Computed values

Task: estimate the DFT-r2SCAN result for an H atom (of a hydroxyl; nearest O at 0.967 and 2.50 Å; its O has Zn at 1.99 Å (which has 4 O), In at 2.27 Å (6 O), In at 2.36 Å (6 O)) at interstitial H (charge +1; as a hydroxyl; nearest metals Zn at 2.4 Å, In at 2.6 Å, In at 2.7 Å, Zn at 2.9 Å and Zn at 3.0 Å) in amorphous 1:1:2 indium-gallium-zinc oxide (remark: such values missed their lab check, which had only other elements; a learned potential made the glass).
Answer: nuclear quadrupole coupling constant C_Q of ²H 0.300 MHz and quadrupole asymmetry parameter η 0.01

Task: estimate the DD-PBE0 on HSE06 geometries result for a complex of an aluminum dopant on a hafnium site and a tantalum dopant on a hafnium site (Al_Hf–Ta_Hf) in HZO (HfZrO₄) (Pc, #7) (polar orthorhombic phase, Hf and Zr in alternate (001) planes, charge +1, spin 1/2, about C1 symmetry, nucleus: Ta with 7 O at 1.92 to 2.28 Å, part of the defect, 4.18 Å from the atom with the most spin).
Answer: site spin magnetisation (Voronoi-cell integration) 0.000 electrons

Q: What does transition-state theory with Eckart tunneling on PW6B95-D3(BJ)//ωB97X-D3(BJ) give for the gas-phase protolysis TaH3Cp2 + CH3SH → TaH2(CH3S)Cp2 + H2 (remark: the same calculation in ωB97M-V missed its lab check on rates)?
A: The common logarithm of the high-pressure limiting rate coefficient in cm³ molecule⁻¹ s⁻¹ at 100 °C is -29.9, the common logarithm of the high-pressure limiting rate coefficient in cm³ molecule⁻¹ s⁻¹ at 200 °C is -26.6, the common logarithm of the high-pressure limiting rate coefficient in cm³ molecule⁻¹ s⁻¹ at 300 °C is -24.4 and the common logarithm of the high-pressure limiting rate coefficient in cm³ molecule⁻¹ s⁻¹ at 400 °C is -22.9.

Q: What does DFT-r2SCAN give for V_O near the SiO₂/4H-SiC(11̄00) interface (within a-SiO₂, 1.3 Å beyond interface 1, first shell of 2 Si) (remark: one site in one model; shallow levels aren't counted)?
A: The charge state of lowest formation energy for EF from Ev to Ec of 4H-SiC is 0.00 e.

Q: What does r2SCAN+rVV10 give for one Ne atom in amorphous Ga2O3 (at one cell's bottleneck, in a ring of 6 Ga and 6 O atoms, centred 0.73 Å from the nearest atom of the undisturbed glass, closest contact Ne to Ga 2.31 Å, at the transition state) (remark: a learned potential made the glass; bonds of the glass change; the barrier is only a lower bound for its path; one of the path's saddles is unconfirmed, so the barrier may be too low; a lower path may be missing)?
A: The neon partial charge from Bader analysis is -0.06 e, the greatest distance moved by any atom of the glass is 1.68 Å, the glass strain energy is 2.32 eV and the residual E_strain (gas removed) is 0.66 eV.

Q: What does r2SCAN+rVV10//rev-vdW-DF2 give for bond scission in adsorbed SiH₂C(CH₃)(NCH₃)₂ yielding SiHC(CH₃)(NCH₃)₂* + H* on the Ni/Si termination of NiSi(010) (Miller indices for b < a < c) (remark: not checked against measurements)?
A: The reaction energy with each species adsorbed separately is -0.10 eV.

Task: estimate the r2SCAN+rVV10 result for the removal of one surface atom as WOF4(g) on F/O/W(110) (14.2 F nm⁻² adsorbed after ½ ML O in threefold hollows with 2×1 order) (cell area 1.13 nm²) (remark: not checked against measurements; a rebuilt layer, which a real surface needn't reach; an upper bound).
Answer: energy of removal at the most favourable site found, using surface ligands where any are needed 1.74 eV

Task: estimate the HISS result for a Si₂Ge≡Si• centre near the HfO₂/SiO₂/Si₀.₇₅Ge₀.₂₅(001) interface, Si₀.₇₅Ge₀.₂₅ pseudomorphically strained to Si (0.4 Å into the Si0.75Ge0.25 from interface 1, the upper (001) face of Si0.75Ge0.25 against SiO2, total charge 0, reaction: Si-H + H′2 → Si-H′ + HH′) (remark: one path at one site in one model; more than one step, with one saddle converged; the same calculation in HSE06 missed its lab check).
Answer: Ea (forward) 3.10 eV and reverse activation energy 2.74 eV

Q: What does transition-state theory on RPBE with r2SCAN+rVV10's prefactor give for a single W adatom on Mo(110) with Pb in a quarter of its top layer (remark: not checked against measurements; the adatom is metastable, as it's lower once it enters or rearranges the surface; the added element's arrangement is assumed)?
A: The Γ_hop per path in the easiest direction at 25 °C is 3.6e-18 s⁻¹, the Γ_hop per path in the easiest direction at 100 °C is 3.7e-12 s⁻¹, the Γ_hop per path in the easiest direction at 250 °C is 2.7e-05 s⁻¹ and the Γ_hop per path in the easiest direction at 400 °C is 0.17 s⁻¹.

Task: estimate the DFT-r2SCAN result for interstitial Ni in zinc-blende InP (F-43m) (charge +1, 1 unpaired electron).
Answer: minimum nickel–phosphorus separation r_min 2.26 Å, Ni–P stretching force constant for the nearest P atom 3.7 eV/Å², distance from Ni to each of its 2nd to 3rd closest P neighbors 2.37 Å, k_stretch(Ni–P) for the 2nd–3rd closest P atoms to Ni 2.4 eV/Å², separation between the nickel atom and each of its 2 nearest indium atoms 2.70 Å and radial force constant kr between Ni and each of its 2 nearest In neighbours 2.4 eV/Å²

Task: estimate the r2SCAN+rVV10 result for Mg/Hf co-substituted wurtzite GaN with cation-site fractions of 8.33% Mg and 8.33% Hf ((0001) film under +2% biaxial strain, one quasirandom Ga₄₀Mg₄Hf₄N₄₈ supercell, lowest of the unconstrained polarization-reversal paths found, 48 f.u. reversed).
Answer: VTS per cation 24.35 Å^3, axial ratio c/a at the transition state 1.575 and computed band gap (at the transition state) 1.90 eV

Task: estimate the PBEsol on HSE06 geometries result for B on Ga's site next to a vacancy of Ga in zinc-blende GaAs (F-43m) (charge 0, spin 3/2, about Cs symmetry, nucleus: As with 3 Ga at 2.46 Å, 3.89 Å from the atom with the most spin, mean of 2 alike) (remark: the ground state is unsure; not a gapped ground state in this method).
Answer: ⁷⁵As NQCC 17.2 MHz and site spin magnetisation (Voronoi-cell integration) 0.265 electrons